| crystal | theory | remark | result |
|---|---|---|---|
| amorphous W61Si39 | r2SCAN meta-GGA | a learned potential made the glass; this method failed its lab check | κ_total(600 K) 8.59 W/m-K |
| amorphous Ni60B40 (at.%) | r2SCAN meta-GGA | a learned potential made the glass; this method failed its lab check | κ_total(600 K) 9.56 W/m-K |
| amorphous Ni61Si39 | r2SCAN meta-GGA | a learned potential made the glass; this method failed its lab check | κ_total(600 K) 8.88 W/m-K |
| amorphous Mo61Cu23Al16 | r2SCAN meta-GGA | a learned potential made the glass; some cells are partly ordered; this method failed its lab check | κ_total(100 K) 2.22 W/m-K; κ_total(150 K) 3.14 W/m-K; κ_total(200 K) 4.02 W/m-K; κ_total(250 K) 4.88 W/m-K; κ_total(400 K) 7.48 W/m-K; κ_total(500 K) 9.25 W/m-K |
| amorphous W73Ni27 | r2SCAN meta-GGA | a learned potential made the glass; some cells are partly ordered; this method failed its lab check | κ_total(100 K) 2.28 W/m-K; κ_total(150 K) 3.23 W/m-K; κ_total(200 K) 4.15 W/m-K; κ_total(250 K) 5.06 W/m-K; κ_total(400 K) 7.78 W/m-K; κ_total(500 K) 9.61 W/m-K |
| amorphous Nb70Ge30 | r2SCAN meta-GGA | a learned potential made the glass; this method failed its lab check | κ_total(100 K) 1.92 W/m-K; κ_total(150 K) 2.72 W/m-K; κ_total(200 K) 3.46 W/m-K; κ_total(250 K) 4.19 W/m-K; κ_total(400 K) 6.38 W/m-K; κ_total(500 K) 7.86 W/m-K |
| amorphous Mo60Y24Ti16 | r2SCAN meta-GGA | a learned potential made the glass; this method failed its lab check | κ_total(100 K) 2.10 W/m-K; κ_total(150 K) 2.97 W/m-K; κ_total(200 K) 3.81 W/m-K; κ_total(250 K) 4.65 W/m-K; κ_total(400 K) 7.16 W/m-K; κ_total(500 K) 8.86 W/m-K |
| amorphous Ni52Hf35Al13 | r2SCAN meta-GGA | a learned potential made the glass; some cells are partly ordered; this method failed its lab check | κ_total(600 K) 8.72 W/m-K |
| amorphous Mo50Ni50 (at.%) | r2SCAN meta-GGA | a learned potential made the glass; some cells are partly ordered; this method failed its lab check | κ_total(100 K) 2.74 W/m-K; κ_total(150 K) 3.91 W/m-K; κ_total(200 K) 5.02 W/m-K; κ_total(250 K) 6.10 W/m-K; κ_total(400 K) 9.37 W/m-K; κ_total(500 K) 11.6 W/m-K |
| amorphous Ti60Ta20Zr20 (at.%) | r2SCAN meta-GGA | a learned potential made the glass; some cells are partly ordered; this method failed its lab check | κ_total(600 K) 9.87 W/m-K |
| amorphous W59Cu29Al12 | r2SCAN meta-GGA | a learned potential made the glass; some cells are partly ordered; this method failed its lab check | κ_total(600 K) 9.30 W/m-K |
| amorphous W50Nb32Ni18 | r2SCAN meta-GGA | a learned potential made the glass; some cells are partly ordered; this method failed its lab check | κ_total(600 K) 12.1 W/m-K |
| amorphous Hf58Cu42 | r2SCAN meta-GGA | a learned potential made the glass; this method failed its lab check | κ_total(600 K) 8.47 W/m-K |
| amorphous W57Ti35Zn8 | r2SCAN meta-GGA | a learned potential made the glass; some cells are partly ordered; this method failed its lab check | κ_total(600 K) 9.93 W/m-K |
| amorphous Zr51Al28Si21 | r2SCAN meta-GGA | a learned potential made the glass; this method failed its lab check | κ_total(100 K) 1.48 W/m-K; κ_total(150 K) 2.10 W/m-K; κ_total(200 K) 2.69 W/m-K; κ_total(250 K) 3.27 W/m-K; κ_total(400 K) 5.06 W/m-K; κ_total(500 K) 6.26 W/m-K |
| amorphous Mo60B40 (at.%) | r2SCAN meta-GGA | a learned potential made the glass; this method failed its lab check | κ_total(100 K) 2.18 W/m-K; κ_total(150 K) 3.11 W/m-K; κ_total(200 K) 3.97 W/m-K; κ_total(250 K) 4.81 W/m-K; κ_total(400 K) 7.30 W/m-K; κ_total(500 K) 9.00 W/m-K |